We ran PBEsol on Hf$_{0.5}$Zr$_{0.5}$O$_{2}$:Y (Pca2₁, 6.25% cation-site substitution, 1.56% of O sites vacant for charge balance) (no applied stress, Hf$_{15}$Zr$_{15}$Y$_{2}$O$_{63}$ quasirandom supercell (one configuration), homogeneous reversal via polar-spacer layer interchange) (remark: not checked against measurements) and found that its activation barrier for ferroelectric switching is 46.1 meV per formula unit, its energy difference between the reversed and initial states at fixed dopant positions is 16.9 meV per formula unit and its P$_{s}$ = ΔP/2 along the c axis is 49.0 μC/cm2.
When HfO$_{2}$:Be (Pca2₁, 9.38% cation-site substitution, 4.69% of O sites vacant for charge balance) (cell relaxed to zero stress, single Hf$_{29}$Be$_{3}$O$_{61}$ SQS, lowest-energy polarization inversion path found with no imposed uniformity, 32 f.u.) is calculated with PBEsol (remark: not checked against measurements; the polar phase is strongly distorted; a more distorted form of the stress-free polar phase is lower), the activation barrier for ferroelectric switching is 39.2 meV per formula unit.
We ran r²SCAN on the polar Pca2₁ phase of Hf$_{0.5}$Zr$_{0.5}$O$_{2}$ with 12.5 cat.% Y and 12.5 cat.% Ta (cell relaxed to zero stress, single Hf$_{12}$Zr$_{12}$Y$_{4}$Ta$_{4}$O$_{64}$ SQS, lowest-energy polarization inversion path found with no imposed uniformity, 32 f.u.) (remark: not checked against measurements) and found that its activation barrier for ferroelectric switching is 24.3 meV per formula unit.
We ran r²SCAN+rVV10 on ZrO$_{2}$:Sb (Pca2₁, 12.5% cation-site substitution, 3.12% of O sites vacant for charge balance) (0 GPa, one Zr$_{28}$Sb$_{4}$O$_{62}$ quasirandom supercell, spatially uniform +P to −P switching, tetragonal pathway) (remark: not checked against measurements; probably an upper bound) and found that its activation barrier for ferroelectric switching is 33.3 meV per formula unit.
When Pca2_1 ZrO$_{2}$:Si with 3.12% Si on the cation sublattice and 3.12% uncompensated O vacancies on the O sublattice (0 GPa, one Zr$_{31}$SiO$_{62}$ quasirandom supercell, spatially uniform +P to −P switching, tetragonal pathway) is calculated with PBEsol (remark: not checked against measurements), the activation barrier for ferroelectric switching is 30.5 meV per formula unit, the energy difference between the reversed and initial states at fixed dopant positions is 16.0 meV per formula unit and the P$_{s}$ = ΔP/2 along the c axis is 51.1 μC/cm2.
We ran r²SCAN+rVV10 on wurtzite GaN with 4.17% Lu on the cation sublattice (cell relaxed to zero stress, single Ga$_{46}$Lu$_{2}$N$_{48}$ SQS, lowest-energy polarization inversion path found with no imposed uniformity, 48 f.u.) (remark: not checked against measurements) and found that its activation barrier for ferroelectric switching is 114.9 meV per formula unit.
When (Sr, Ti)-codoped w-GaN with Sr on 8.33% and Ti on 8.33% of cation sites (cell relaxed to zero stress, single Ga$_{40}$Sr$_{4}$Ti$_{4}$N$_{48}$ SQS, lowest-energy polarization inversion path found with no imposed uniformity, 48 f.u.) is calculated with r²SCAN (remark: not checked against measurements; may be too low), the activation barrier for ferroelectric switching is 83.9 meV per formula unit.
We ran LDA on Pca21-phase HfO$_{2}$ doped with 6.25% Al and 3.12% Si (cation-site basis) and containing 1.56% compensating O vacancies (O-site basis) (0 GPa, one Hf$_{29}$Al$_{2}$SiO$_{63}$ quasirandom supercell, spatially uniform +P to −P switching, tetragonal pathway) (remark: not checked against measurements; the tetragonal structure is distorted) and found that its activation barrier for ferroelectric switching is 69.3 meV per formula unit, its energy difference between the reversed and initial states at fixed dopant positions is 55.4 meV per formula unit and its P$_{s}$ = ΔP/2 along the c axis is 42.4 μC/cm2.
We ran PBEsol on Hf$_{0.5}$Zr$_{0.5}$O$_{2}$ (polar orthorhombic, No. 29) doped with Ga on 3.12% of cation sites and F on 1.56% of anion sites (stress-free, single Zr$_{16}$Hf$_{15}$GaO$_{63}$F special quasirandom structure, collective polarization reversal through the Pbcm intermediate with oxygen crossing the cation planes) (remark: not checked against measurements) and found that its activation barrier for ferroelectric switching is 142.5 meV per formula unit, its energy difference between the reversed and initial states at fixed dopant positions is -0.7 meV per formula unit and its P$_{s}$ = ΔP/2 along the c axis is 68.3 μC/cm2.
We ran HSE06 on r²SCAN+rVV10 geometries on HfO$_{2}$:Al (Pca2₁, 6.25% cation-site substitution, 1.56% of O sites vacant for charge balance) ((111) film, -2% biaxial strain, Hf$_{30}$Al$_{2}$O$_{63}$ SQS cell, homogeneous polarization switching with polar and spacer layers interchanged) (remark: not checked against measurements; the polar phase is strongly distorted; the saddle didn't fully converge; the band's highest image may be no saddle) and found that its activation barrier for ferroelectric switching is 17.9 meV per formula unit.
We ran r²SCAN on wurtzite Ga$_{0.75}$Sc$_{0.25}$N with 4.17% Gd on the cation sublattice (cell relaxed to zero stress, single Ga$_{34}$Sc$_{12}$Gd$_{2}$N$_{48}$ SQS, lowest-energy polarization inversion path found with no imposed uniformity, 48 f.u.) (remark: not checked against measurements) and found that its activation barrier for ferroelectric switching is 82.9 meV per formula unit.
We ran r²SCAN on wurtzite AlN with Dy on 33.3% of the cation sites (stress-free, one quasi-random Al32Dy16N48 cell, lowest unconstrained path found for polarization reversal in 48 formula units) (remark: not checked against measurements) and found that its activation barrier for ferroelectric switching is 26.4 meV per formula unit.
When polar orthorhombic (Pca21) HfO2 with Ca on 3.12% of the cation sites, compensating vacancies on 1.56% of the O sites and uncompensated vacancies on 1.56% of the O sites (stress-free, one quasi-random Hf31CaO62 cell, uniform polarization reversal through the tetragonal structure) is calculated with r²SCAN (remark: not checked against measurements), the activation barrier for ferroelectric switching is 72.6 meV per formula unit, the energy difference between the reversed and initial states at fixed dopant positions is 24.9 meV per formula unit and the P$_{s}$ = ΔP/2 along the c axis is 47.8 μC/cm2.
We ran r²SCAN+rVV10 on Hf$_{0.5}$Zr$_{0.5}$O$_{2}$:Ca (Pca2₁, 3.12% cation-site substitution, 1.56% of O sites vacant for charge balance) ((111) film, +2% biaxial strain, Zr$_{16}$Hf$_{15}$CaO$_{63}$ SQS cell, homogeneous polarization switching with polar and spacer layers interchanged) (remark: not checked against measurements; another path to the same state is lower) and found that its activation barrier for ferroelectric switching is 71.7 meV per formula unit.
When wurtzite Ga0.75Sc0.25N with compensating vacancies on 2.08% of the cation sites and compensating vacancies on 2.08% of the N sites (stress-free, one quasi-random Ga35Sc12N47 cell, uniform polarization reversal through the layered hexagonal structure) is calculated with LDA (remark: not checked against measurements), the activation barrier for ferroelectric switching is 231.5 meV per formula unit and the energy difference between the reversed and initial states at fixed dopant positions is 6.6 meV per formula unit.
We ran r²SCAN+rVV10 on germanium-doped Hf$_{0.5}$Zr$_{0.5}$O$_{2}$ in the polar Pca2_1 phase, Ge on 6.25% of cation sites (0 GPa, one Hf$_{15}$Zr$_{15}$Ge$_{2}$O$_{64}$ quasirandom supercell, spatially uniform +P to −P switching, tetragonal pathway) (remark: not checked against measurements) and found that its activation barrier for ferroelectric switching is 29.9 meV per formula unit, its energy difference between the reversed and initial states at fixed dopant positions is 9.8 meV per formula unit and its P$_{s}$ = ΔP/2 along the c axis is 44.9 μC/cm2.